Simulation summary

FeCoPtNi (Pmmm, no. 47) by DFT-LDA → density of electronic states g(E) within roughly 0.2 eV on either side of the Fermi level 0.755 states/eV per atom, spin polarization near the Fermi level -30.72 %, maximum local spin moment 2.807 μB
ordered Cd0.5Hg0.5S (P3m1, no. 156) by PET-MAD-S 1.6 (machine-learned potential) (remark: without LO-TO splitting) → top zone-centre optical mode 288 cm⁻¹